Simulation summary

With RPBE, we obtain for MeSH adsorbed on bare RuO2(110) (coverage 0.85 per nm², reacted: split into CH3S (on Ru) and H (on O), 1 S-H bond opened) (remark: the same calculation in r2SCAN+rVV10 missed its lab check; the slab's magnetism is unchecked; other products may be lower) a reactive adsorption energy from the gas (negative if exothermic) of -1.31 eV.